{"formula": "orthorhombic Pca2_1 HfO2 with Al and Sc on 6.25% and 6.25% of the cation sites and compensating V_O on 3.12% of the O sites", "case": "zero stress, single Hf28Al2Sc2O62 SQS cell, homogeneous polarization switching with polar and spacer layers interchanged", "xc": "DFT-r2SCAN", "remark": "the same calculation in r2SCAN+rVV10 missed its lab check; real films switch at far lower fields", "intrinsic coercive field from the maximum slope of the switching path, forward [MV/cm]": 12.9, "intrinsic coercive field from the maximum slope of the switching path, backward [MV/cm]": 5.4}
{"formula": "polar orthorhombic (Pca21) ZrO2 with Gd on 6.25% of the cation sites, Ge on 3.12% of the cation sites and compensating vacancies on 1.56% of the O sites", "case": "stress-free, one quasi-random Zr29Gd2GeO63 cell, uniform polarization reversal with oxygen crossing the cation planes, through Pbcm", "xc": "DFT-PBEsol", "remark": "the same calculation in r2SCAN+rVV10 missed its lab check; real films switch at far lower fields", "intrinsic coercive field from the maximum slope of the switching path, forward [MV/cm]": 17.8, "intrinsic coercive field from the maximum slope of the switching path, backward [MV/cm]": 15.8}
{"formula": "wurtzite GaN co-doped with Li (8.33% of cation sites) and Nb (8.33% of cation sites)", "case": "fully relaxed, one Ga40Li4Nb4N48 SQS, uniform switching through the layered hexagonal (P6_3/mmc) structure", "xc": "DFT-r2SCAN", "remark": "the same calculation in r2SCAN+rVV10 missed its lab check; real films switch at far lower fields", "intrinsic coercive field from the maximum slope of the switching path, forward [MV/cm]": 26.6, "intrinsic coercive field from the maximum slope of the switching path, backward [MV/cm]": 26.2}
{"formula": "polar orthorhombic (Pca21) Hf0.5Zr0.5O2 with Ge on 6.25% of the cation sites", "case": "(001) film at -2% biaxial strain, one quasi-random Hf15Zr15Ge2O64 cell, uniform polarization reversal with the polar and spacer layers swapping roles", "xc": "r²SCAN+rVV10", "remark": "this method missed its lab check; real films switch at far lower fields", "intrinsic coercive field from the maximum slope of the switching path, forward [MV/cm]": 11.5, "intrinsic coercive field from the maximum slope of the switching path, backward [MV/cm]": 11.1}
{"formula": "polar Pca2₁ phase of Hf0.5Zr0.5O2 with 3.12 cat.% Ca and compensating vacancies on 1.56% of O sites", "case": "(001) film with εxx = εyy = +3% in the film plane, one Zr16Hf15CaO63 SQS supercell, homogeneous reversal, former spacer layers carrying the polarization afterwards and former polar layers acting as spacers", "xc": "DFT (LDA)", "remark": "the same calculation in r2SCAN+rVV10 missed its lab check; real films switch at far lower fields", "intrinsic coercive field from the maximum slope of the switching path, forward [MV/cm]": 27.2, "intrinsic coercive field from the maximum slope of the switching path, backward [MV/cm]": 23.3}
{"formula": "ZrO2 (polar orthorhombic, Pca2_1) with Y on 6.25% of cation sites and O-site vacancies of which 1.56% of O sites are compensating and 1.56% uncompensated", "case": "zero stress, single Zr30Y2O62 SQS cell, homogeneous polarization switching with polar and spacer layers interchanged", "xc": "DFT-PBEsol", "remark": "the same calculation in r2SCAN+rVV10 missed its lab check; real films switch at far lower fields", "intrinsic coercive field from the maximum slope of the switching path, forward [MV/cm]": 7.0, "intrinsic coercive field from the maximum slope of the switching path, backward [MV/cm]": 6.6}
{"formula": "orthorhombic Pca2_1 HfO2 with La and Y on 6.25% and 6.25% of the cation sites and compensating V_O on 3.12% of the O sites", "case": "zero stress, single Hf28La2Y2O62 SQS cell, homogeneous polarization switching with polar and spacer layers interchanged", "xc": "DFT-PBEsol", "remark": "the same calculation in r2SCAN+rVV10 missed its lab check; real films switch at far lower fields", "intrinsic coercive field from the maximum slope of the switching path, forward [MV/cm]": 10.8, "intrinsic coercive field from the maximum slope of the switching path, backward [MV/cm]": 5.5}
{"formula": "Pca2₁ ZrO2 with Lu on 12.5% and Ta on 12.5% of the cation sites", "case": "zero stress, single Zr24Lu4Ta4O64 SQS cell, homogeneous polarization switching with polar and spacer layers interchanged", "xc": "DFT-PBEsol", "remark": "the same calculation in r2SCAN+rVV10 missed its lab check; another path to the same state is lower; real films switch at far lower fields", "intrinsic coercive field from the maximum slope of the switching path, forward [MV/cm]": 12.8, "intrinsic coercive field from the maximum slope of the switching path, backward [MV/cm]": 13.6}
{"formula": "orthorhombic (oIII, Pca2_1) Hf0.75Zr0.25O2 with 4.69% of its oxygen sites left vacant without charge compensation", "case": "zero pressure, single Hf24Zr8O61 SQS realization, uniform (no nucleation or domain walls) switching through the tetragonal phase", "xc": "r²SCAN+rVV10", "remark": "this method missed its lab check; real films switch at far lower fields", "intrinsic coercive field from the maximum slope of the switching path, forward [MV/cm]": 13.5, "intrinsic coercive field from the maximum slope of the switching path, backward [MV/cm]": 14.1}
{"formula": "wurtzite Al0.67Sc0.33N in which Ti replaces 4.17% of the cations and C replaces 4.17% of the anions", "case": "fully relaxed, one Al30Sc16Ti2C2N46 SQS, uniform switching through the layered hexagonal (P6_3/mmc) structure", "xc": "DFT-PBEsol", "remark": "the same calculation in r2SCAN+rVV10 missed its lab check; real films switch at far lower fields", "intrinsic coercive field from the maximum slope of the switching path, forward [MV/cm]": 7.6, "intrinsic coercive field from the maximum slope of the switching path, backward [MV/cm]": 6.4}
{"formula": "Pca2₁ Hf0.5Zr0.5O2 with Ca on 6.25% and W on 6.25% of the cation sites", "case": "stress-free, single Hf14Zr14Ca2W2O64 special quasirandom structure, collective polarization reversal through the Pbcm intermediate with oxygen crossing the cation planes", "xc": "r²SCAN+rVV10", "remark": "this method missed its lab check; real films switch at far lower fields", "intrinsic coercive field from the maximum slope of the switching path, forward [MV/cm]": 16.5, "intrinsic coercive field from the maximum slope of the switching path, backward [MV/cm]": 15.9}
{"formula": "Pca2₁ ZrO2 with Y on 12.5% and Nb on 12.5% of the cation sites", "case": "stress-free, single Zr24Y4Nb4O64 special quasirandom structure, collective polarization reversal through the Pbcm intermediate with oxygen crossing the cation planes", "xc": "r²SCAN+rVV10", "remark": "this method missed its lab check; real films switch at far lower fields", "intrinsic coercive field from the maximum slope of the switching path, forward [MV/cm]": 13.1, "intrinsic coercive field from the maximum slope of the switching path, backward [MV/cm]": 13.4}
{"formula": "wz-GaN with a cation-site Yb concentration of 25%", "case": "fully relaxed, one Ga36Yb12N48 SQS, uniform switching through the layered hexagonal (P6_3/mmc) structure", "xc": "DFT (LDA)", "remark": "the same calculation in r2SCAN+rVV10 missed its lab check; real films switch at far lower fields", "intrinsic coercive field from the maximum slope of the switching path, forward [MV/cm]": 26.6, "intrinsic coercive field from the maximum slope of the switching path, backward [MV/cm]": 25.3}
{"formula": "Ti-doped polar orthorhombic ZrO2 (Pca2₁) with Ti on 6.25% of cation sites", "case": "zero stress, single Zr30Ti2O64 SQS cell, homogeneous polarization switching with polar and spacer layers interchanged", "xc": "r²SCAN+rVV10", "remark": "this method missed its lab check; another path to the same state is lower; real films switch at far lower fields", "intrinsic coercive field from the maximum slope of the switching path, forward [MV/cm]": 13.3, "intrinsic coercive field from the maximum slope of the switching path, backward [MV/cm]": 13.3}
{"formula": "wurtzite Al0.83Sc0.17N with La on 8.33% of the cation sites", "case": "stress-free, one quasi-random Al36Sc8La4N48 cell, uniform polarization reversal through the layered hexagonal structure", "xc": "DFT (LDA)", "remark": "the same calculation in r2SCAN+rVV10 missed its lab check; real films switch at far lower fields", "intrinsic coercive field from the maximum slope of the switching path, forward [MV/cm]": 19.7, "intrinsic coercive field from the maximum slope of the switching path, backward [MV/cm]": 21.7}
{"formula": "wz-GaN with a cation-site Y concentration of 16.7%", "case": "(0001) layer under equibiaxial strain of +3%, one Ga40Y8N48 special quasi-random cell, domain-wall-free polarity inversion through the h-BN-like layered structure", "xc": "r²SCAN+rVV10", "remark": "this method missed its lab check; real films switch at far lower fields", "intrinsic coercive field from the maximum slope of the switching path, forward [MV/cm]": 27.8, "intrinsic coercive field from the maximum slope of the switching path, backward [MV/cm]": 28.0}
{"formula": "wurtzite AlN co-doped with Zn (8.33% of cation sites) and Si (8.33% of cation sites)", "case": "(0001) layer under equibiaxial strain of +3%, one Al40Zn4Si4N48 special quasi-random cell, domain-wall-free polarity inversion through the h-BN-like layered structure", "xc": "r²SCAN+rVV10", "remark": "this method missed its lab check; real films switch at far lower fields", "intrinsic coercive field from the maximum slope of the switching path, forward [MV/cm]": 26.5, "intrinsic coercive field from the maximum slope of the switching path, backward [MV/cm]": 27.0}
{"formula": "orthorhombic Pca2_1 Hf0.5Zr0.5O2 with Al and Ga on 3.12% and 3.12% of the cation sites and compensating V_O on 1.56% of the O sites", "case": "zero pressure, single Hf15Zr15AlGaO63 SQS realization, uniform (no nucleation or domain walls) switching through the tetragonal phase", "xc": "DFT (LDA)", "remark": "the same calculation in r2SCAN+rVV10 missed its lab check; the tetragonal structure is distorted; real films switch at far lower fields", "intrinsic coercive field from the maximum slope of the switching path, forward [MV/cm]": 8.3, "intrinsic coercive field from the maximum slope of the switching path, backward [MV/cm]": 5.2}
{"formula": "cation–anion codoped Pca2₁ HfO2 (Sc on 6.25% of cation sites, F on 3.12% of anion sites)", "case": "stress-free, single Hf30Sc2O62F2 special quasirandom structure, collective polarization reversal through the Pbcm intermediate with oxygen crossing the cation planes", "xc": "DFT-PBEsol", "remark": "the same calculation in r2SCAN+rVV10 missed its lab check; real films switch at far lower fields", "intrinsic coercive field from the maximum slope of the switching path, forward [MV/cm]": 17.2, "intrinsic coercive field from the maximum slope of the switching path, backward [MV/cm]": 17.2}
{"formula": "wz-ZnO with a cation-site Mg concentration of 16.7%", "case": "(0001) layer under equibiaxial strain of +1%, one Zn40Mg8O48 special quasi-random cell, domain-wall-free polarity inversion through the h-BN-like layered structure", "xc": "DFT-r2SCAN", "remark": "the same calculation in r2SCAN+rVV10 missed its lab check; real films switch at far lower fields", "intrinsic coercive field from the maximum slope of the switching path, forward [MV/cm]": 20.9, "intrinsic coercive field from the maximum slope of the switching path, backward [MV/cm]": 21.0}
{"formula": "wurtzite GaN co-doped with Mg (8.33% of cation sites) and Si (8.33% of cation sites)", "case": "fully relaxed, one Ga40Mg4Si4N48 SQS, uniform switching through the layered hexagonal (P6_3/mmc) structure", "xc": "r²SCAN+rVV10", "remark": "this method missed its lab check; real films switch at far lower fields", "intrinsic coercive field from the maximum slope of the switching path, forward [MV/cm]": 42.1, "intrinsic coercive field from the maximum slope of the switching path, backward [MV/cm]": 43.0}
{"formula": "polar orthorhombic (Pca21) Hf0.5Zr0.5O2 with Ta on 6.25% of the cation sites and N on 3.12% of the anion sites", "case": "stress-free, one quasi-random Hf15Zr15Ta2O62N2 cell, uniform polarization reversal through the tetragonal structure", "xc": "DFT-r2SCAN", "remark": "the same calculation in r2SCAN+rVV10 missed its lab check; real films switch at far lower fields", "intrinsic coercive field from the maximum slope of the switching path, forward [MV/cm]": 12.8, "intrinsic coercive field from the maximum slope of the switching path, backward [MV/cm]": 13.8}
{"formula": "polar orthorhombic (Pca21) HfO2 with Sr on 3.12% of the cation sites and compensating vacancies on 1.56% of the O sites", "case": "(111) film at -1% biaxial strain, one quasi-random Hf31SrO63 cell, uniform polarization reversal through the tetragonal structure", "xc": "DFT-r2SCAN", "remark": "the same calculation in r2SCAN+rVV10 missed its lab check; the tetragonal structure is distorted; real films switch at far lower fields", "intrinsic coercive field from the maximum slope of the switching path, forward [MV/cm]": 19.9, "intrinsic coercive field from the maximum slope of the switching path, backward [MV/cm]": 11.9}
{"formula": "polar Pca2₁ phase of ZrO2 with 3.12 cat.% Ni and compensating vacancies on 1.56% of O sites", "case": "zero pressure, single Zr31NiO63 SQS realization, uniform (no nucleation or domain walls) switching through the tetragonal phase", "xc": "DFT-r2SCAN", "remark": "the same calculation in r2SCAN+rVV10 missed its lab check; probably an upper bound; real films switch at far lower fields", "intrinsic coercive field from the maximum slope of the switching path, forward [MV/cm]": 10.4, "intrinsic coercive field from the maximum slope of the switching path, backward [MV/cm]": 8.3}